{"compound": "pristine NiAl(110)", "system": "surface Al atom (bonded to 6 Ni and 2 Al, and to C of the adsorbate; 0.2 Å above the adsorbate-free surface's top heavy atom) beside intact adsorbed CF3, coverage = 1.08/nm2", "method": "PBEsol ΔSCF on r2SCAN+rVV10 geometries", "remark": "its lab check passed, but had no case like this; its calibration, in a metal, may not carry over; at best metastable, as a reacted form is lower", "core-level Al 2p3/2 binding energy (from the Fermi level, calibrated to one measured line) [eV]": 72.31}
{"compound": "(111)-oriented FCC iridium surface with roughness from 0.25 ML of random on-lattice Ir adatoms", "system": "2-sample average, 102 Å² lateral cell", "method": "PBEsol+SOC + Boltzmann transport", "remark": "the same calculation in r2SCAN missed its lab check", "diffuseness 1 - p of electron scattering (share of drift momentum lost, 0 if specular)": 0.817, "added resistivity times thickness per surface of a thick film [μΩ cm nm]": 5.09}
{"compound": "amorphous HfO₂ film with TiN(001) top and bottom electrodes and 5.2 × 10¹⁴ cm⁻² of extra oxygen", "system": "mean line of the regular Ti atoms inside the electrode in a stack", "method": "PBEsol on r2SCAN geometries", "remark": "one small model of the interface; the stack has a lower, rebuilt form", "standard deviation over atoms of the initial-state Ti 2p shift [eV]": 0.03}
{"compound": "a (001) superlattice of rutile TiO2 and GeO2", "system": "1 and 3 cation planes in turn, stress-free, space group Cmmm, the ideal rutile cell's axes a ≤ b, single domain at 0 K and fixed strain", "method": "LDA", "remark": "the same calculation in r2SCAN+rVV10 missed its lab check; undoped rutile TiO2 comes out much too soft", "mean static permittivity": 23.1, "static permittivity normal to the layers": 18.4, "static permittivity along a": 25.4, "static permittivity along b": 25.4, "static permittivity along c": 18.4}
{"compound": "NH₃* → NH₂* + H* on ethylbenzene-precovered Ru(0001) (1.3 molecules/nm²)", "system": "1.59 nm² cell, PhEt: ethylbenzene", "method": "optB88-vdW//rev-vdW-DF2", "remark": "the same calculation in rev-vdW-DF2 missed its lab check on clean surfaces' barriers; the clean surface's cell may differ in width", "energy of the transition state less that on the clean surface, both relative to the gas [eV]": 0.29}
{"compound": "amorphous In-Zn mixed oxide with a molar In-to-Zn ratio of 1:3", "system": "Zn atom (neighbours O at 1.93, 1.98 and 2.00 Å; H at 1.69 Å; nearest metal Zn at 2.79 Å; 1.69 Å from the defect) at an O vacancy holding two H (charge +2; as one H on metal and a hydroxyl; the missing O was bonded to 1 In and 3 Zn; nearest metals Zn at 1.9 Å, Zn at 1.9 Å, In at 2.4 Å, Zn at 2.5 Å and Zn at 3.0 Å)", "method": "r2SCAN", "remark": "such values missed their lab check; a learned potential made the glass; the sign means little, as η is near 1", "quadrupole coupling C_Q of ⁶⁷Zn [MHz]": -10.8, "field-gradient asymmetry η": 0.97}
{"compound": "non-crystalline In–Ga–Zn oxide with [In]:[Ga]:[Zn] = 3:1:2", "system": "O atom (bonded to 2 In and 1 Ga; 2.73 Å from the defect) at interstitial H (charge -1; as H on metal; nearest metals Zn at 1.7 Å, Zn at 1.7 Å, In at 3.0 Å, In at 3.2 Å and Ga at 3.3 Å)", "method": "HSE06 on r2SCAN geometries", "remark": "such values missed their lab check; a learned potential made the glass; the structure isn't a minimum in HSE06; usually not the lowest form at this charge; includes a lasting rearrangement of the glass", "quadrupole coupling C_Q of ¹⁷O [MHz]": 5.56}
{"compound": "reaction Mo(PhEt)2* → Mo(PhEt)* + PhEt* on Mo(110)", "system": "PhEt: ethylbenzene", "method": "harmonic transition-state theory on RPBE//rev-vdW-DF2", "remark": "the path may rise further; only an estimate, as no saddle converged", "log10 of the backward rate constant in s⁻¹ (300 °C, per site at unit coverages)": -20.1, "log10 of the reaction probability per collision from the gas (300 °C)": -16.8}
{"compound": "diffusion of the pair of substitutional Ge and a vacancy on Si sites along the Σ5 (001) twist grain boundary in diamond-cubic Si", "system": "q = 0 e", "method": "DD-PBE0", "remark": "not checked against measurements", "segregation energy from the same defect in bulk Si (negative if bound) [eV]": -2.30}
{"compound": "AlMe2Cl adsorbed on fluorinated rutile TiO2(110), with 5.2 terminal F and 5.2 bridging F per nm²", "system": "adsorbed as the whole molecule, 0.87 per square nanometre", "method": "r2SCAN+rVV10", "remark": "the gap nearly closes, so it's sensitive to the cell and method; the surface is metastable, as it has a lower form; at best metastable, as a reacted form is lower in r2SCAN+rVV10", "deformation energy of the surface [eV]": 0.97, "deformation energy of the adsorbate [eV]": 0.87, "interaction energy of the deformed adsorbate and surface [eV]": -3.00, "nonlocal dispersion term of the adsorption energy [eV]": -0.30}
{"compound": "non-crystalline In–Ga–Zn oxide with [In]:[Ga]:[Zn] = 2:3:1", "system": "O atom (bonded to 1 In and 2 Ga; 3.07 Å from the defect) at an O vacancy holding one H (charge -1; as H on metal; the missing O was bonded to 1 In, 2 Ga and 1 Zn; nearest metals Zn at 1.5 Å, Ga at 1.8 Å, Ga at 2.1 Å, Zn at 2.6 Å and In at 3.6 Å)", "method": "r2SCAN", "remark": "such values missed their lab check; a learned potential made the glass; metals trap two of the electrons, and in HSE06 such forms are almost never as stable as charge +1", "quadrupole coupling C_Q of ¹⁷O [MHz]": 5.33, "field-gradient asymmetry η": 0.82}
{"compound": "amorphous AlOF", "system": "reaction Al* + F* + Hhfac(g) → Al(hfac)* + HF(g) at a top Al atom (originally bonded to 4 F and 2 O), in a rebuilt form of the surface, 1.39 nm² cell", "method": "HSE06-D3(BJ)//r2SCAN+rVV10", "remark": "not checked against measurements; a state may be metastable; one site of one small amorphous model", "reaction energy of the ligand's uptake [eV]": -0.26}
{"compound": "8-formula-unit anatase TiO₂ cell containing 1 Nd_Ti and 1 F_O", "system": "most stable of the configurations considered, cell and ions relaxed without stress, Cm (No. 8), a ≤ b along the ideal anatase axes", "method": "LDA", "remark": "not checked against measurements; includes local shifts around the defects", "mean polar displacement of Ti along a [Å]": 0.029, "mean polar displacement of Ti along b [Å]": 0.000, "mean polar displacement of Ti along c [Å]": 0.066}
{"compound": "w-Al₀.₇₅Sc₀.₂₅N:(Be,O) with Be substituting 8.33% of cations and O substituting 8.33% of anions", "system": "zero pressure, one Al₃₂Sc₁₂Be₄N₄₄O₄ SQS, single-domain state", "method": "PBEsol", "remark": "not checked against measurements", "piezoelectric constant e33 [C/m²]": 2.51, "piezoelectric constant e31 [C/m²]": -0.54, "piezoelectric constant e15 [C/m²]": -0.22, "piezoelectric constant e31,f of a clamped film [C/m²]": -1.92}
{"compound": "beta-Ga2O3", "space_group": "C2/m", "system": "W on Ga's site, charge +2, spin 1/2, on the Ga site with 6 O at a mean 2.00 Å, about Cs symmetry, nucleus: O with 1 W at 1.91 Å and 2 Ga at 1.93 Å, 1.91 Å from the atom with the most spin", "method": "HSE06", "isotropic ¹⁷O hyperfine coupling a [MHz]": 2.89, "axial ¹⁷O hyperfine coupling b (A∥ = a + 2b) [MHz]": 1.71, "quadrupole coupling eQVzz/h of ¹⁷O [MHz]": 3.90, "field-gradient asymmetry η": 0.21, "net spin on the atom (in its Voronoi cell) [electrons]": -0.005, "net s spin on the atom (in its PAW sphere) [electrons]": -0.001}
{"compound": "amorphous HfO₂ with 6.7 OH/nm²", "system": "reaction O-[C8H11O2Si]* + Hf(NMe2)4 → O-Hf(NMe2)3* + [C8H11O2Si]NMe2* (Hf(NMe2)4 = tetrakis(dimethylamido)hafnium) at a full inhibitor layer of trimethoxy(phenyl)silane (bound by SiPh(OMe)3 + H* → SiC8H11O2* + CH4O; 2.5 per nm²), A = 1.19 nm², P = 10 Pa", "method": "transition-state theory on rev-vdW-DF2//r2SCAN+rVV10", "remark": "not checked against measurements; from a constrained structure, not a true saddle; one patch of a glass that a learned potential made; with estimated vibrations", "log10 of the rate constant of the reaction from the adsorbed state in s⁻¹ (250 °C)": -37.7}
{"compound": "amorphous InGaZnO4 of low density (5.24 g/cm³)", "system": "O atom (bonded to 1 Ga and 3 Zn; 3.89 Å from the defect) at interstitial H (charge +1; as a hydroxyl; nearest metals Ga at 2.3 Å, Zn at 2.6 Å, Zn at 2.8 Å, Ga at 3.3 Å and In at 3.5 Å)", "method": "r2SCAN", "remark": "not checked against measurements; a learned potential made the glass; without the cell's charged background, about 0.2 eV higher per unit of positive charge; with the core hole its sign may differ", "initial-state O 1s binding-energy shift (relative to its element's mean in the defect-free film) [eV]": 0.40, "initial-state O 1s binding-energy shift (relative to the same atom without the defect) [eV]": 0.12}
{"compound": "the aqueous oxidation of the Si-Si bond of SiH2(SiH3)-SiH3 (a cluster model of silicon) by H2SO5", "system": "3 further explicit waters, etchant at 1 mol/L, its parts already together, one-step oxidation", "method": "LC-ωPBE-D3(BJ)/SMD//B3LYP-D4", "remark": "this method missed its lab check", "Gibbs energy barrier at 25 °C (largest rise from the reactants or any minimum reached first) [kJ/mol]": 154.3, "log10 of the Eyring rate per bond in s⁻¹ (25 °C, 1 mol/L of preassociated etchant)": -14.2}
{"compound": "alpha-quartz SiO₂", "space_group": "P3₂21", "system": "Kᵢ center", "method": "DD-RSH-CAM", "remark": "a lower state may be missing; a further charge may be stable; this method missed its lab check", "highest stable charge [e]": 1, "lowest stable charge [e]": 0.00}
{"compound": "the aqueous equilibrium [MoO4]²⁻ + H3PO4 ⇌ [MoO2(PO4)(OH)(H2O)]²⁻", "system": "ligand, in any protonation state: phosphate", "method": "ωB97M-V/SMD//B3LYP-D4 with 12 explicit outer waters plus a DLPNO-CCSD(T) correction found without them", "remark": "not checked against measurements, and ωB97M-V/SMD's mean absolute error on binding constants is 1.8 log units", "log10 of the equilibrium constant at 25 °C": 1.0}
{"compound": "Cl⁻ production by DEA to gas-phase YCl₃(NH₃) with YCl₂(NH₃) as the neutral fragment", "method": "B2GP-PLYP-D3(BJ)//ωB97X-D3(BJ)", "remark": "not checked against measurements", "thermochemical threshold energy at 0 K [eV]": 2.20}
{"compound": "substrate-free ZrO₂ film 5 cation layers thick, cut parallel to the (1̄11) plane of the monoclinic P21/c crystal", "system": "1-by-2 cell, both faces clean", "method": "r2SCAN+rVV10", "remark": "not checked against measurements", "spacing between cation layers 1 and 2 (counted from the surface, mean of both faces) [Å]": 3.177, "spacing between cation layers 2 and 3 (counted from the surface, mean of both faces) [Å]": 3.167}
{"compound": "the reaction CHC* → CH* + C* on Mo/N-terminated β-Mo2N(001)", "method": "rev-vdW-DF2", "remark": "this method missed its lab check; the saddle has no imaginary mode on a rigid slab; a much lower path may exist", "activation barrier from the adsorbed reactant [eV]": 1.61}
{"compound": "hcp Hf", "space_group": "P63/mmc", "system": "r2SCAN structure", "method": "LAK + Boltzmann transport with a constant relaxation time", "remark": "the same calculation in r2SCAN missed its lab check on Hall coefficients for a constant mean free path", "ordinary weak-field Hall coefficient at 295 K (negative if electron-like) (field along a) [×10⁻¹⁰ m³/C]": -2.73, "ordinary weak-field Hall coefficient at 295 K (negative if electron-like) (field along c) [×10⁻¹⁰ m³/C]": -0.547, "ordinary weak-field Hall coefficient at 295 K (negative if electron-like) (averaged over directions) [×10⁻¹⁰ m³/C]": -2.00}
{"compound": "HCl adsorbed on amorphous Al₂O₃ with 7.2 F per nm²", "system": "adsorbed as the whole molecule, 0.90 per square nanometre", "method": "RPA+rSE@PBEsol//r2SCAN+rVV10", "remark": "not checked against measurements; one small patch, and a learned potential made the glass; the surface is metastable, as it has a lower form; a bond of the surface opens", "adsorption energy (negative if bound) [eV]": -0.59}
{"compound": "SiO2 on Si0.75Ge0.25(001) strained to Si", "system": "Si dangling bond (backed by two Si and one Ge, a model of the Pb1 centre) near the interface, 1.0 Å into the Si0.75Ge0.25 from interface 1, total charge 0, reaction: Si• + HF → Si-F + H", "method": "r2SCAN", "remark": "one path at one site in one model; a route with other bond changes is lower; an end point may not be fully relaxed; more than one step, with one saddle converged; the path dips below its start; only H's modes are counted; not checked against measurements", "zero-point correction to the forward barrier (with hydrogen) [eV]": -0.251, "zero-point correction to the forward barrier (with deuterium) [eV]": -0.177, "zero-point correction to the reverse barrier (with hydrogen) [eV]": 0.021, "zero-point correction to the reverse barrier (with deuterium) [eV]": 0.015, "zero-point correction to the reaction energy (with hydrogen) [eV]": -0.271, "zero-point correction to the reaction energy (with deuterium) [eV]": -0.192}
{"compound": "gas-phase reaction ZnCl2(NCMe) → ZnCl2 + MeCN", "system": "NCMe: acetonitrile", "method": "a collision-limit estimate on ωB97M(2)//PBE0-D3(BJ)", "remark": "not checked against measurements", "log10 of an upper bound on the high-pressure rate constant in s⁻¹ (200 °C)": 8.4, "log10 of an upper bound on the high-pressure rate constant in s⁻¹ (300 °C)": 9.5, "log10 of an upper bound on the high-pressure rate constant in s⁻¹ (400 °C)": 10.4}
{"compound": "WSi2", "space_group": "I4/mmm", "system": "free-standing 2.97 nm thick (101) film, 30 atomic layers, both faces Si-terminated and cut 0.99 Å above the next W layer, 300 K, current along [010], by projection on atomic spheres", "method": "r2SCAN", "share of the ballistic conductance carried by surface states (over 75% of their weight within 5 Å of the surface) [%]": 53}
{"compound": "amorphous Ga-Zn mixed oxide with a molar Ga-to-Zn ratio of 1:5", "system": "O atom (neighbours Ga at 1.86 Å (which has 3 O), Zn at 1.98 Å (4 O), Zn at 2.14 Å (4 O), Zn at 2.22 Å (4 O); 2.78 Å from the defect) at an O vacancy (charge +1; the missing O was bonded to 1 Ga and 2 Zn; nearest metals Ga at 1.7 Å, Zn at 1.9 Å, Zn at 2.3 Å, Zn at 3.3 Å and Zn at 3.6 Å)", "method": "HSE06 on r2SCAN geometries", "remark": "not checked against measurements; a learned potential made the glass; the structure isn't a minimum in HSE06; this form is never the stable one in HSE06", "isotropic ¹⁷O hyperfine coupling [MHz]": -34.8, "principal ¹⁷O hyperfine value (smallest in size) [MHz]": -22.9, "principal ¹⁷O hyperfine value (middle in size) [MHz]": -23.2, "principal ¹⁷O hyperfine value (largest in size) [MHz]": -58.2}
{"compound": "bare TiN(100)", "system": "C atom (bonded to 4 C) of intact adsorbed tBuCOOH, coverage 0.86 per nm²", "method": "PBEsol ΔSCF on r2SCAN+rVV10 geometries", "remark": "its lab check passed, but had no case like this; at best metastable, as a reacted form is lower; the hole is probably overscreened in this small cell", "core-level C 1s binding energy (from the Fermi level, calibrated to one measured line) [eV]": 286.19}
{"compound": "In,Ta co-doped antipolar orthorhombic Pbca Hf₀.₅Zr₀.₅O₂ with 6.25% In and 6.25% Ta on the cation sites", "system": "fully relaxed Hf₁₄Zr₁₄In₂Ta₂O₆₄ supercell, one special quasi-random structure", "method": "r2SCAN", "remark": "not checked against measurements", "shortest edge of the pseudocubic cell [Å]": 5.021, "middle edge of the pseudocubic cell [Å]": 5.079, "longest edge of the pseudocubic cell [Å]": 5.243}
{"compound": "Ge", "space_group": "Fd-3m", "system": "in compression along [110], other stresses relaxed", "method": "r2SCAN", "remark": "not checked against measurements", "ideal compressive strength (first peak of the true stress) [GPa]": 23.0, "engineering compressive strain at the peak stress [%]": 15, "ratio of the ideal strength to the Young's modulus": 0.170}